Computed values

When an O atom (neighbours Ga at 1.83 Å (which has 4 O), In at 2.18 Å (5 O), In at 2.19 Å (5 O); 2.42 Å from the defect) at interstitial H (charge 0; as H on metal; nearest metals In at 2.3 Å, Ga at 3.1 Å, In at 3.1 Å, Zn at 3.2 Å and In at 3.2 Å) in amorphous InGaZnO4 of low density (5.24 g/cm³) is calculated with r2SCAN meta-GGA (remark: a learned potential made the glass; this form is never the stable one in HSE06), the isotropic ¹⁷O hyperfine coupling is -24.9 MHz, the principal ¹⁷O hyperfine value (smallest in size) is -7.9 MHz, the principal ¹⁷O hyperfine value (middle in size) is -8.1 MHz and the principal ¹⁷O hyperfine value (largest in size) is -58.5 MHz.